r2SCAN meta-GGA gives the (110) face of orthorhombic Al2Fe3La (space group No. 65) a surface formation energy of 1.39 J m⁻².
r2SCAN+rVV10 gives the (101) face of tetragonal BiIn2As (space group No. 122) a surface formation energy of 0.64 J m⁻².
r2SCAN meta-GGA predicts that the (30-1) face of monoclinic Tm2S3 (thulium sesquisulfide) (space group No. 11) has a surface formation energy of 0.66 J m⁻².
r2SCAN meta-GGA predicts that Sc2Ga (space group P63/mmc) (no spin) has a D_calc of 4.35 g/cm³, a cohesive energy of 4.16 eV/atom and a N(EF) of 1.337 per eV per atom.
r2SCAN+D4 gives triclinic NbTa7Ag4F48 (space group No. 1) a D_calc of 5.18 g/cm³ and a formation energy ΔEcp relative to the most competing phases of -1 meV/atom.
r2SCAN meta-GGA gives trigonal Bi3BaK2O9 (space group No. 164) a cell volume per atom of 15.2 Å³/atom.
r2SCAN meta-GGA gives cubic Cu8H (space group No. 225) (non-spin-polarized) a D_calc of 8.97 g/cm³, a cohesive energy of 3.67 eV/atom and a N(EF) of 0.254 per eV per atom.
r2SCAN meta-GGA gives the (201) face of orthorhombic RhScSb (space group No. 62) a WF of 3.83 eV.
r2SCAN, with faces that a learned potential relaxed and DFT didn't predicts that MnRu4Ga3 (space group I4/mmm) (face: (1 0 0)) has a 5 nm particle formation energy from slabs optimized with a machine learning potential rather than DFT of -0.070 eV/atom.
r2SCAN+rVV10 predicts that the (023) face of orthorhombic YbLaSe3 (space group No. 63) has a surface formation energy of 0.76 J m⁻².
r2SCAN+rVV10 gives the (0001) face of rhombohedral BiSbTe2S (space group No. 160) (remark: from the mean of two unlike faces) a semilocal IP of 4.99 eV and an electron affinity (semilocal DFT) of 4.53 eV.
the study of adsorption in HSE06 (starting from r2SCAN's structures) predicts that the (0001) face of hexagonal InSc4N3 (space group No. 194) has a CO adsorption energy (HSE06) of -2.82 eV.
HSE06 hybrid DFT predicts that orthorhombic CaGa2S4 (calcium thiogallate) (space group No. 66) has a calculated minimum direct band gap of 3.92 eV and a calculated Eg (with SOC) of 3.78 eV. Experimentally, CaGa2S4 (orthorhombic, Fddd) has a band gap of 4.2 eV.
r2SCAN+rVV10 predicts that the (11-1) face of monoclinic Cd2Si2As3P (space group No. 5) has an electron affinity (semilocal DFT) of 3.89 eV and a semilocal IP of 5.26 eV.
the study of doping limits (r2SCAN, against HSE06's band edges) gives NaCuO (space group I4/mmm) an n-type doping limit below the CBM of -0.05 eV and a p-type Fermi-level pinning energy above the valence-band maximum of -0.33 eV.
r2SCAN+rVV10 gives GeS2 (space group P42/nmc) a formation energy from the elements of -0.37 eV/atom. As measured, GeS2 (phase not stated) has a formation enthalpy of -125.4 kJ/mol (298 K).
r2SCAN meta-GGA predicts that monoclinic LaSbS3 (space group No. 14) has an electronic contribution to the dielectric constant from r2SCAN of 6.31.
r2SCAN meta-GGA gives the (201) face of tetragonal Mg2SeS (space group No. 115) a surface formation energy of 0.76 J m⁻².
HSE06 hybrid DFT predicts that monoclinic SnZr2HfO8 (space group No. 3) has a calculated minimum direct band gap of 5.38 eV.
r2SCAN+U, scaled to measurement gives monoclinic WCaSr2O6 a Mn²⁺ emission energy (r2SCAN+U) of 1.83 eV.
the study of adsorption in HSE06 (starting from r2SCAN's structures) gives the (10-10) face of hexagonal K3Mo2Cl9 (potassium nonachlorodimolybdate(III)) (space group No. 176) a CO adsorption energy (HSE06) of -0.12 eV.
r2SCAN meta-GGA predicts that the (150) face of orthorhombic Pd2Te (space group No. 36) has a surface formation energy of 0.48 J m⁻².
r2SCAN+rVV10 predicts that Bi3InO6 (space group Ia-3) has a cell volume per atom of 16.0 Å³/atom.
r2SCAN meta-GGA gives tetragonal Pb4Sc10C3 (space group No. 139) a modulus of elasticity in shear of 62 GPa and a Young's modulus (Y) of 152 GPa.
r2SCAN+rVV10 gives the (10-10) face of hexagonal WB4 (tungsten tetraboride) (space group No. 194) a surface formation energy of 3.29 J m⁻².
the study of a defect (r2SCAN, against HSE06's band edges) gives Cr on Ga's site in wurtzite GaN (space group P63mc) a defect formation energy for a midgap Fermi level, minimized over the allowed atomic chemical potentials of 0.95 eV.
r2SCAN+rVV10 gives orthorhombic CuK2Sb (space group No. 63) a formation energy from the elements of -0.39 eV/atom.
r2SCAN+U gives brunogeierite (iron orthogermanate) a modulus of elasticity in shear of 65 GPa and a Young's modulus (Y) of 174 GPa.
HSE06 hybrid DFT predicts that orthorhombic InYSe3 (space group No. 62) has a magnetic moment of 0.00 μB per atom.
r2SCAN meta-GGA gives the (0001) surface of BaHf(BO3)2 (space group R-3) (remark: may be polar) a surface formation energy of 1.93 J m⁻².
r2SCAN+rVV10 predicts that the (001) face of monoclinic MoTa6 (space group No. 12) has a surface formation energy of 3.15 J m⁻².
HSE06 hybrid DFT gives tetragonal BiAl2As (space group No. 115) a calculated Eg of 0.79 eV.